{"compound": "pristine tantalum (110) substrate", "system": "Hf atom (bonded to 4 Cl, and to 2 Ta of the surface) of intact adsorbed HfCl4, 0.81 nm⁻² coverage", "method": "PBEsol ΔSCF on r2SCAN+rVV10 geometries", "remark": "its lab check passed, but had no case like this; partly dissociated, with a bond stretched by over 18%; its calibration, in a metal, may not carry over; less sure for a transition metal in a compound", "Hf 4f7/2 binding energy (referenced to the Fermi level, calibrated to one measured line) [eV]": 15.02}
{"compound": "hydroxylated monoclinic HfO2(-111), with 2.3 terminal OH and 2.3 bridging OH per nm²", "system": "surface Hf atom (bonded to 6 O and H; 1.6 Å below the adsorbate-free surface's top heavy atom) beside the adsorbed product of the step O-SiH2(NHtBu)* + H2O → O-SiH2(OH)* + tBuNH2 (earlier: SiH2(NHtBu)2 binds at O-H and loses NHtBu as tBuNH2), coverage 0.76 per nm²", "method": "PBEsol ΔSCF on r2SCAN+rVV10 geometries", "remark": "its lab check passed, but had no case like this; its calibration, in a metal, may not carry over; the product may have lower forms; less sure for a transition metal in a compound", "E_B(Hf 4f7/2) (adsorbate-free surface E_vac = 0, calibrated to one experimental line) [eV]": 20.98}
{"compound": "amorphous Si₃N₄ slab with 4.3 F/nm² and 4.3 NH/nm² on its surface", "system": "Hf atom (bonded to 4 Cl, and to N of the surface) of intact adsorbed HfCl4, 0.86 nm⁻² coverage", "method": "r2SCAN ΔSCF on r2SCAN+rVV10 geometries", "remark": "its lab check passed, but had no case like this; one small patch, and a learned potential made the glass; the surface is metastable, as it has a lower form; its calibration, in a metal, may not carry over; less sure for a transition metal in a compound", "E_B(Hf 4f7/2) (adsorbate-free surface E_vac = 0, calibrated to one experimental line) [eV]": 22.31}
{"compound": "α-cristobalite SiO2(101) with 2.4 OSiMe3 and 2.4 OH per nm²", "system": "Hf atom (in a molecule with no bond to the surface; bonded to 4 O) of intact adsorbed Hf(OMe)4, coverage 0.61 per nm²", "method": "r2SCAN ΔSCF on r2SCAN+rVV10 geometries", "remark": "its lab check passed, but had no case like this; one of several forms of this termination; its calibration, in a metal, may not carry over; less sure for a transition metal in a compound", "E_B(Hf 4f7/2) (adsorbate-free surface E_vac = 0, calibrated to one experimental line) [eV]": 21.16}
{"compound": "hydroxylated monoclinic ZrO₂ (001) facet with 7.5 μ-OH groups per nm²", "system": "Hf atom (in C6H17HfN2O; bonded to 2 N and O, and to 3 O of the surface) of the adsorbed product of the step O-Hf(NEtMe)3* + H2O → O-Hf(NEtMe)2(OH)* + HNEtMe (earlier: Hf(NEtMe)4 binds at O-H and loses NEtMe as HNEtMe), 0.93 nm⁻² coverage", "method": "r2SCAN ΔSCF on r2SCAN+rVV10 geometries", "remark": "its lab check passed, but had no case like this; its calibration, in a metal, may not carry over; the product may have lower forms; less sure for a transition metal in a compound", "E_B(Hf 4f7/2) (adsorbate-free surface E_vac = 0, calibrated to one experimental line) [eV]": 20.69}
{"compound": "bare MgO(100)", "system": "Hf atom (bonded to 4 N, and to O of the surface) of intact adsorbed Hf(NEtMe)4, coverage 0.71 per nm²", "method": "r2SCAN ΔSCF on r2SCAN+rVV10 geometries", "remark": "its lab check passed, but had no case like this; its calibration, in a metal, may not carry over; less sure for a transition metal in a compound", "E_B(Hf 4f7/2) (adsorbate-free surface E_vac = 0, calibrated to one experimental line) [eV]": 20.14}
{"compound": "OH/H-terminated Ge(100)-(2×1) (one of each per dimer, all OH on the same side of the dimer row)", "system": "Hf atom (in Cl3Hf; bonded to 3 Cl, and to 2 O of the surface) of reacted HfCl4 (split into Cl3HHfO (with OH from the slab, on O) and Cl (on Ge)), 0.78 nm⁻² coverage", "method": "PBEsol ΔSCF on r2SCAN+rVV10 geometries", "remark": "its lab check passed, but had no case like this; its calibration, in a metal, may not carry over; other products may be lower; less sure, as electrons probably drifted into a level that the hole pulls down; less sure for a transition metal in a compound", "E_B(Hf 4f7/2) (adsorbate-free surface E_vac = 0, calibrated to one experimental line) [eV]": 21.33}
{"compound": "pristine copper (100) substrate", "system": "Hf atom (bonded to 4 Cl, and to 5 Cu of the surface) of intact adsorbed HfCl4, 0.99 nm⁻² coverage", "method": "PBEsol ΔSCF on r2SCAN+rVV10 geometries", "remark": "its lab check passed, but had no case like this; its calibration, in a metal, may not carry over; less sure for a transition metal in a compound", "Hf 4f7/2 binding energy (referenced to the Fermi level, calibrated to one measured line) [eV]": 15.73}
{"compound": "TiN(111) with a full NH adlayer extending the nitrogen sublattice", "system": "Hf atom (bonded to 4 O, and to 3 N of the surface) of intact adsorbed Hf(OMe)4, 1.08 nm⁻² coverage", "method": "PBEsol ΔSCF on r2SCAN+rVV10 geometries", "remark": "its lab check passed, but had no case like this; an idealized termination; its calibration, in a metal, may not carry over; less sure for a transition metal in a compound", "Hf 4f7/2 binding energy (referenced to the Fermi level, calibrated to one measured line) [eV]": 15.54}
{"compound": "AlN(0001), with three F for every four top Al atoms", "system": "Hf atom (bonded to 4 N, and to 2 F of the surface) of intact adsorbed Hf(NMe2)4, coverage 1.00 per nm²", "method": "PBEsol ΔSCF on r2SCAN+rVV10 geometries", "remark": "its lab check passed, but had no case like this; the slab has an unscreened polarization field; partly dissociated, with a bond stretched by over 18%; the slab's own field lowers the top's lines by roughly 0.55 eV against the substrate's; its calibration, in a metal, may not carry over; a bond of the surface opens; less sure for a transition metal in a compound", "E_B(Hf 4f7/2) (adsorbate-free surface E_vac = 0, calibrated to one experimental line) [eV]": 21.91}